DFT results

Ir (Fm-3m), (111) equi-biaxial tensile straining with free Poisson relaxation perpendicular to the plane / DFT-r2SCAN / interatomic distance of the Ir-Ir neighbours stretched most by the load at 0% biaxial strain: 2.718 Å / interatomic distance of the Ir-Ir neighbours stretched most by the load at 0.8% biaxial strain: 2.739 Å / interatomic distance of the Ir-Ir neighbours stretched most by the load at 2% biaxial strain: 2.772 Å / interatomic distance of the Ir-Ir neighbours stretched most by the load at 4% biaxial strain: 2.826 Å / interatomic distance of the Ir-Ir neighbours stretched most by the load at 6% biaxial strain: 2.881 Å
CuAl2 (I4/mcm), Li on Cu's site / PBEsol on r2SCAN geometries (remark: not checked against measurements) / dissolution energy of Li with elemental bulk Li and Cu as reference states: 0.65 eV
c-BN, H–C defect pair (H(i)–C(B)), charge +1, C3v symmetry, atom: the defect's H, with 1 N and 1 C as neighbours / DFT-r2SCAN / Einstein wavenumber ν̃_E in the stiffest direction with the remaining atoms held fixed: 2610 cm^-1 / ν̃_E (intermediate-stiffness axis, all other atoms fixed): 1119 cm^-1 / lowest principal Einstein frequency of the atom with the rest of the lattice held fixed: 1117 cm^-1
(Li, Sc)-codoped w-ZnO with Li on 16.7% and Sc on 16.7% of cation sites, relaxed lattice parameters and positions (zero stress), one Zn32Li8Sc8O48 SQS, no configurational averaging / r2SCAN+rVV10 / unit-cell volume per cation site: 23.33 Å3 / lattice constant ratio (c/a): 1.499 / u_avg (wurtzite internal parameter): 0.4047
interstitial H near the interface of Hf0.5Zr0.5O2/SiO2 on Si(001), 4.8 Å into the amorphous Hf0.5Zr0.5O2 from interface 2, the first interface of SiO2 with Hf0.5Zr0.5O2, bonded to 1 O at charge +1, bonded to 1 Hf + 2 Zr at charge -1, Fermi level at the VBM of Si, against H2 molecules / DFT-r2SCAN (remark: one site in one model; not checked against measurements) / formation energy of the defect with charge q = +1: 0.55 eV / formation energy of the defect with charge q = -1: 0.46 eV
gaseous SiH2FCl⁻, doublet, anion of: chlorofluorosilane / ωB97X-D3(BJ) (remark: the ion is at best metastable) / Si–H interatomic distance (central atom to ligand): 1.497 Å / Si-F internuclear distance: 1.705 Å / Si-Cl internuclear distance: 2.387 Å / Cl–Si–F valence angle: 166 degrees / Cl–Si–H valence angle: 91 degrees / F–Si–H valence angle: 97 degrees
the gas-phase dissociative ionization e⁻ + NiCl2(AsH3) → NiCl(AsH3)⁺ + Cl + 2 e⁻ / PBE0-D3(BJ)//ωB97X-D3(BJ) (remark: not checked against measurements) / thermochemical reaction threshold ΔE(0 K): 11.18 eV
hydrogenated amorphous silicon carbide (SiC:H) with 42% H (modelled as Si40C44H60), reaction Si-Si + H2O → Si-OH + H-Si of one molecule with one Si-Si bond, at one 2.39 Å bond picked for a low transition state, with the attacked Si bonded to 2 C and 2 Si, and the leaving Si to 1 H, 2 C and 1 Si at angles of 98°, 116° and 116° to the bond / transition-state theory on r2SCAN+rVV10 (remark: not checked against measurements; the glass is a bond-switching model; may be several orders of magnitude too high; no tunnelling or back reaction) / log10(k/s⁻¹) at 25 °C, with the molecule already next to the bond: -12.9 / reaction rate per bond at 25 °C in equilibrium with a gas reservoir at 1 bar (log10 of the value in s⁻¹): -16.9
gas-phase ion-pair dissociation e⁻ + AsF5 → AsF4⁺ + F⁻ + e⁻ / B2GP-PLYP-D3(BJ)//ωB97X-D3(BJ) (remark: not checked against measurements) / thermochemical reaction threshold ΔE(0 K): 10.33 eV
rutile TiO2 (P42/mnm), Cr at an interstitial site (Cr(i)) / DFT-HSE06 (remark: a lower state may be missing; a further charge may be stable; this method missed its lab check) / most positive thermodynamically stable charge state: 6 e / lowest stable charge state: 0.00 e
amorphous phase of InGaZnO4 (270 K/ps quench), Ga atom (bonded to 4 O at 1.82 to 1.91 Å), melt-quench model no. 1, without defects / r2SCAN with semicore states (remark: such values missed their lab check; a learned potential made the glass) / nuclear quadrupole coupling constant C_Q of ⁷¹Ga: 19.9 MHz
Mg3Ru2 (P4132), r2SCAN-optimized geometry / r2SCAN + Boltzmann transport with a constant mean free path (remark: this method missed its lab check; the mean Hall coefficient's sign depends on the scattering that is assumed; the bands' parts of the mean Hall coefficient nearly cancel, so unequal scattering could change even its sign) / ordinary Hall coefficient for ωcτ ≪ 1 at 295 K (RH < 0 for electrons): 2.67 ×10⁻¹⁰ m³/C
the reaction CH3N(CH2)NH2* + O* → CH3N(CH)NH2* + OH* on Ru(0001) / optB88-vdW//rev-vdW-DF2 (remark: not checked against measurements) / ΔE_rxn (species adsorbed separately): 0.60 eV
wurtzite AlN (P63mc), Co on Al's site, charge -1, 3 unpaired electrons, no free-carrier scattering, averaged over directions / HSE06 (partly with r2SCAN force constants) + T-matrix and Boltzmann transport (remark: the same calculation in r2SCAN missed its lab check on dopants that give free carriers; the defect's scattering is probably a little low; leaves out scattering by the defect's spin or reorientation) / κ_lat(300 K) at a defect concentration of 1×10¹⁷ cm⁻³: 339 W m-1 K-1 / lattice thermal conductivity (LTC) with 1 × 10^18 defects/cm^3 at T = 300 K: 333 W m-1 K-1 / phonon contribution to the thermal conductivity at 300 K with 1 × 10¹⁹ defects per cm³: 288 W m-1 K-1 / lattice thermal conductivity at 300 K for a defect concentration of 1 × 10²⁰ cm⁻³: 170 W m-1 K-1 / lattice part of the thermal conductivity at 300 K with 1 × 10²¹ defects per cm³: 66.5 W m-1 K-1
clean Ge(001)-(2×1) under +1.5% biaxial strain, reaction GeH4(g) → GeH3* + H* (dissociative adsorption) at the two atoms of one dimer (bare Ge and bare Ge), 2.64 nm² surface cell / r2SCAN+rVV10 (remark: this method missed its lab check on barriers) / activation barrier from the adsorbed state: 0.58 eV / apparent activation energy (TS relative to the separated reactants): 0.18 eV / activation energy of the reverse reaction: 1.86 eV / ΔE‡_overall, largest rise from any state to a subsequent one: 0.58 eV
gas-phase dissociative electron attachment e⁻ + AcOtBu → CH3C(O)OC(CH3)2⁻ + CH3, parent molecule: tert-butyl acetate / PBE0-D3(BJ)//ωB97X-D3(BJ) (remark: not checked against measurements) / thermochemical reaction threshold ΔE(0 K): 3.18 eV
step SiH4* + Cl* → SiH3* + HCl* on the Si-terminated (111) facet of the C54 phase of TiSi2 / r2SCAN+rVV10//rev-vdW-DF2 (remark: the same calculation in rev-vdW-DF2 missed its lab check; a pose with a barely broken bond is lower) / barrier height from the separately adsorbed reactants: 0.96 eV
H_i point defect near the interface of a-HfO2 on a-InGa3Zn2O8, 4.9 Å from interface 1 in a-InGa3Zn2O8, bonded to 1 O for q = +1 and to 1 Ga + 1 Zn for q = -1 / DFT-r2SCAN (remark: one site in one model; a metastable level in HSE06; the glass itself may hold the carrier; a charge may be bound only by the small cell; the same calculation in HSE06 missed its lab check) / defect level (0/-1) above EV of a-InGa3Zn2O8: 0.80 eV
(B, La)-codoped w-AlN with B on 8.33% and La on 8.33% of cation sites, relaxed lattice parameters and positions (zero stress), one Al40B4La4N48 SQS, no configurational averaging / r2SCAN+rVV10 / effective coordination number of aluminum: 4.0 / mean bond distance of Al to its bonded neighbours: 1.901 Å / effective coordination number of boron: 3.2 / mean bond distance of B to its bonded neighbours: 1.553 Å / effective coordination number of lanthanum: 4.0 / mean bond distance of La to its bonded neighbours: 2.312 Å
bixbyite In2O3 (Ia-3), O–H defect pair (O(i)–H(i)), charge state +1 / DFT-r2SCAN / net atomic charge from Bader analysis for one In atom 2.8 Å from the center of the defect: 1.93 e / net atomic charge from Bader analysis for one O atom 3.0 Å from the center of the defect: -1.28 e / net atomic charge from Bader analysis for one O atom 3.2 Å from the center of the defect: -1.28 e / mean Bader charge on 2 O atoms at 3.3 Å from the defect centre: -1.28 e / net atomic charge from Bader analysis for one In atom 3.4 Å from the center of the defect: 1.94 e / net atomic charge from Bader analysis for one O atom 3.5 Å from the center of the defect: -1.28 e
a stack of Si3N4 on GaN(1-100), interface 1 / HISS (remark: one small model of the interface; the same calculation in HSE06 missed its lab check) / hole barrier from GaN into amorphous Si3N4 (VBM of GaN minus VBM of amorphous Si3N4): -0.62 eV / conduction band minimum of amorphous Si3N4 relative to the GaN conduction band minimum: 1.84 eV
one He atom on free-standing monolayer 1H-MoS2 with two neighbouring S vacancies in the upper face / rev-vdW-DF2 on r2SCAN+rVV10 geometries (remark: r2SCAN+rVV10 missed its lab check on the few such cases measured; partly strain, at r2SCAN+rVV10's lattice constant) / energy of the penetration transition state with respect to the free gas: 5.04 eV / barrier to pass through the sheet from its physisorption well on the upper side: 5.06 eV
gas-phase dissociative electron attachment e⁻ + RuCpMe → RuMe⁻ + Cp / B2GP-PLYP-D3(BJ)//ωB97X-D3(BJ) (remark: not checked against measurements) / thermochemical reaction threshold ΔE(0 K): 3.59 eV
carbon dangling bond back-bonded to three silicon atoms near the interface of Al2O3 with the (0001) face of 4H-SiC, 1.1 Å into the 4H-SiC from its (000-1) carbon-face interface with Al2O3 (interface 2) / HISS (remark: one site in one model; the same calculation in HSE06 failed its lab check) / thermodynamic transition level ε(0/-1) relative to the 4H-SiC valence band maximum: 1.71 eV
the reaction SiClF3* → SiF3* + Cl* on Si-terminated tetragonal MoSi2(112) / harmonic transition-state theory on optB88-vdW//rev-vdW-DF2 (remark: the same calculation in rev-vdW-DF2 missed its lab check on barriers) / log₁₀ of the forward rate constant kf (s⁻¹) at 200 °C: 6.1 / log₁₀ of the forward rate constant kf (s⁻¹) at 300 °C: 7.1 / log₁₀ of the forward rate constant kf (s⁻¹) at 400 °C: 7.9 / log10 of the reverse reaction rate per site in s⁻¹ at unit coverages and 300 °C: -3.3 / log₁₀ of the surface reaction probability per collision from the gas phase at 300 °C: -5.7
hydrogenated a-SiCN containing 21 atom % H (Si46N32C26H28 supercell), one CO molecule, lowest-energy interstitial site of one cell, centre 2.35 Å from the nearest pristine host atom, shortest contact with the host C···H 2.28 Å, static configuration / r2SCAN+rVV10 (remark: the glass is a bond-switching model; for the intact gas, which may also react with the glass) / net Bader charge on the molecule: -0.05 e / molecular bond length: 1.139 Å / maximum atomic displacement of the glass: 0.13 Å / glass deformation energy E_def: 0.03 eV
W (110), bare, reaction Hf(NMe2)4 → C8H23HfN4* + H* (by C-H scission; Hf(NMe2)4 = tetrakis(dimethylamido)hafnium) at a full inhibitor layer of acetic acid (bound by AcOH → C2H3O2* + ½ H2; 7.4 per nm²), 1.48 nm² supercell, gas pressure 10 Pa / transition-state theory on optB88-vdW//r2SCAN+rVV10 (remark: not checked against measurements; assumes that the H is carried off; the inhibitors move aside, over an unknown barrier; with estimated vibrations) / log10 of the site-normalised net rate (s⁻¹) at 150 °C, parallel reactions not considered: -30.3 / log10 of the site-normalised net rate (s⁻¹) at 250 °C, parallel reactions not considered: -25.8 / log10 of the site-normalised net rate (s⁻¹) at 350 °C, parallel reactions not considered: -22.7
4H-SiC (P63mc) with Bi on 6.25% of the Si sites (3.0×10²¹ cm⁻³), periodic array of neutral dopants, site beside 4 C (quasi-cubic), at the undoped r2SCAN lattice, site symmetry 3m, no spin-orbit coupling / HSE06 on r2SCAN geometries (remark: not checked against measurements) / theoretical forbidden energy gap of the dopant-free host: 3.137 eV
wurtzite-type Al0.67Sc0.33N(0001) capacitor with Ti-terminated TiN(111) electrodes at zero bias, ferroelectric: 8 cation layers, single domain, ordering: zigzag minority-cation chains, electrodes: rock-salt TiN strained to the ferroelectric, interfaces: abrupt / PBEsol with a finer k-mesh on r2SCAN+rVV10 geometries (remark: the same calculation in HSE06 missed its lab check; the electrode is strained by up to 5.6%) / electron Schottky barrier height with polarization pointing away from the interface: 0.55 eV / EC − EF at the interface that the polarisation points towards: 1.51 eV / hole injection barrier at the electrode from which the polarization points away: 2.37 eV / φBp at the interface where P points from the film into the electrode: 1.40 eV
(2×1)-reconstructed Si(100) surface with each dimer capped by one OH and one H and all OH on the same side of the row, band of the symmetric C-H stretch of CH3 bonded to Si (3 modes per cell) at the reacting site after the step O-H* + SiMe3(NMe2) → O-SiMe3* + HNMe2, cell area 1.2 nm² / r2SCAN+rVV10 (remark: the product may have lower forms) / intensity-weighted mean harmonic frequency: 3012 cm^-1 / anharmonic wavenumber ν̃_anh (Morse approximation): 2885 cm^-1 / harmonic band position after H → D exchange: 2164 cm^-1
an O vacancy near the interface of HfO2/SiO2 on Si(001), 0.7 Å into the amorphous SiO2 from interface 1, the upper (001) face of Si against SiO2, total charge 0, reaction: Si-Si + HF → Si-F + H-Si / HISS (remark: one path at one site in one model; an end point may not be fully relaxed; the path dips below its start; the reactants have a lower arrangement; not checked against measurements) / activation barrier in the forward direction: 1.29 eV / reaction energy: -1.84 eV
gaseous GaF2(NH2), name: amidodifluorogallium / ωB97X-D3(BJ) / Ga–F interatomic distance (central atom to ligand): 1.744 Å / Ga-N internuclear distance: 1.787 Å / F-Ga-F bond angle: 115 degrees / minimum bond angle θ(F–Ga–N): 122 degrees / maximum F–Ga–N valence angle: 123 degrees